Simulation summary

Compound; Theory; Shortest distance to an Pd atom at the transition state of the lowest-barrier hop [Å]; Adatom height at the transition state of the easiest hop, relative to the clean surface's outermost atom [Å]; q_Bader(TS), lowest-barrier hop [e]; abs(ms) of the adatom from Hirshfeld partitioning, saddle point of the lowest-barrier hop [μB]
single Ru adatom on the Pd(100) surface; DFT-PBEsol; 2.35; 1.69; 0.32; 2.69